Computed values

Fm-3m CsF(100) on R3m BaTiO3(11-20) was studied in r²SCAN+rVV10 with HSE06 band edges, where its barrier height for holes going from CsF to BaTiO₃ equals -2.16 eV and its barrier height for electrons going from BaTiO₃ to CsF equals 1.52 eV.